Simulation summary

Within PW91, the (11-20) surface plane of zinc silicon nitride (ZnSiN2) (R3m) (7.7 Å thick layer) is found to have an electron affinity of 4.16 eV.
A sheet of ZrTe5 was studied in HSE06@PBE (remark: doubtful: the k-points may have missed a band edge, or a crossing of bands), where its electron affinity equals 4.24 eV.
Within DFT-PBE, the (11-20) Al3 As1 Ga2 Sb4 surface (R3m) (4.3 Å thick layer) is found to have an electron affinity of 3.73 eV.
the (10-10) Cd3 Se2 Te1 surface (P63mc) (3.8 Å thick layer) was studied in PBE+D3(BJ), where its electron affinity equals 3.81 eV.
A (100)-oriented film of barium hydride chloride (BaHCl) (thickness ≈ 9 Å, Sr substituted for the outermost Ba) was studied in PBE+D3, where its electron affinity equals 1.65 eV.
The (11-20) surface of Al3NP2 (P3m1) (7.2 Å film) was studied in PBE+D3(BJ), where its electron affinity equals 4.10 eV.
Within LAK, a nanosheet of paralaurionite (HPbOCl) (2-layer-thick film) is found to have an electron affinity of 2.57 eV.
Within HSE06@PBE, the (001) surface plane of tantalum pentoxide (Ta2O5) (C2/m) (3.4 Å thick layer) is found to have an electron affinity of 3.62 eV. In the lab, Ta2O5 (phase not stated) shows an electron affinity of 3.3 eV.
Within AM05, the (110) Cs1 K1 Se1 surface (F-43m) (5.7 Å thick layer) is found to have an electron affinity of 1.25 eV.
Within revPBE, the (11-20) surface plane of sodium bismuth sulfide (NaBiS2) (R-3m) (8.1 Å thick layer) is found to have an electron affinity of 2.79 eV.
The (100) surface plane of silicon carbide (SiC) (C2/m) (10.0 Å thick layer) was studied in DFT (LDA), where its electron affinity equals 3.72 eV. As measured, SiC (6H, P63mc) has an electron affinity of 3.45 eV.
Within revTPSS, the (11-20) Hg4 Se5 Zn1 surface (R3m) (6.5 Å thick layer) is found to have an electron affinity of 4.52 eV.
Within DFT-PBE, a nanosheet of Hf3 Se8 Zr1 is found to have an electron affinity of 5.02 eV.
Within DFT-HSE06, a sheet of BiIn2SbTe6 (remark: doubtful) is found to have an electron affinity of 5.06 eV.
A (110)-oriented film of indium phosphide (InP) (thickness ≈ 8 Å, As substituted for the outermost P) was studied in DFT-PBE, where its electron affinity equals 3.89 eV.
the (010) Al1 As2 Ga2 P1 surface (Imm2) (5.9 Å thick layer) was studied in DFT-PBEsol, where its electron affinity equals 5.13 eV.
Within DFT (LDA), the (11-20) Al1 Ga2 P3 surface (P3m1) (5.7 Å thick layer) is found to have an electron affinity of 5.36 eV.
Within DFT-PBEsol, the (100) Mg1 O6 Zn5 surface (C2) (9.7 Å thick layer) is found to have an electron affinity of 4.69 eV.
the (100) Mg1 Nb1 O6 Ta1 surface (P-421m) (7.1 Å thick layer) was studied in HSE06@PBE, where its electron affinity equals 4.28 eV.
Within DFT-HSE06, a (110)-oriented film of Pt1 Sn1 Te4 (≈11-Å-thick layer, film plane {100} in the underlying cubic frame) (remark: doubtful: this k-mesh is coarse for a metal) is found to have an electron affinity of 4.72 eV.
the (110) rock-salt cesium iodide surface (5.4 Å thick layer) was studied in PBE+D3(BJ), where its electron affinity equals 1.55 eV. In experiments on CsI (Pm-3m), the electron affinity is 0.1 eV.
The (111) surface of C (Fd-3m) (4.1 Å film, hydrogen-capped) was studied in DFT-HSE06, where its electron affinity equals 0.94 eV.
The (001) surface of MgTa2O6 (P42/mnm) (4.6 Å film) was studied in HSE06@PBE, where its electron affinity equals 4.96 eV.
the (001) monoclinic zirconia surface (10.4 Å thick layer) was studied in DFT (LDA), where its electron affinity equals 4.01 eV. As measured, ZrO2 (phase not stated) has an electron affinity of 2.4 eV.
Within DFT-PBEsol, the (100) surface of InGa2P2As (Imm2) (6.1 Å film) is found to have an electron affinity of 4.74 eV.
The (001) surface plane of magnesium oxide (MgO) (8.4 Å thick layer) was studied in PBE0@PBE, where its electron affinity equals 1.03 eV. When MgO (Fm-3m) is measured, the electron affinity is 1 eV.
the (100) Ge1 Si5 surface (Imm2) (3.9 Å layer with hydrogen surface passivation) was studied in DFT-r2SCAN, where its electron affinity equals 2.87 eV.
Within DFT (LDA), a nanosheet of magnesium chloride (MgCl2) is found to have an electron affinity of 3.09 eV.
the (010) Cd1 Hg2 Te3 surface (Imm2) (6.9 Å thick layer) was studied in DFT-r2SCAN, where its electron affinity equals 3.98 eV.
Within optB86b-vdW, the (100) Pb5 Se4 Te1 surface (C2/m) (18.9 Å thick layer) is found to have an electron affinity of 4.12 eV.
Within r2SCAN+rVV10, a sheet of Sb2SeTe2 (R3m) (3 layers) (remark: doubtful) is found to have an electron affinity of 4.00 eV.
Within WC, the (11-20) Cd2 Hg1 S2 Se1 surface (P3m1) (6.4 Å thick layer) is found to have an electron affinity of 4.45 eV.